First-principles data

Compound, Symmetry, Method, Remark, Energy relative to the composition-weighted average of KVCl6 and RbVCl6 in their F-43m forms [meV atom⁻¹]
Rb2KV3Cl18, Imm2, WC, doubtful: it includes the strain energy of another functional's geometry, 0.020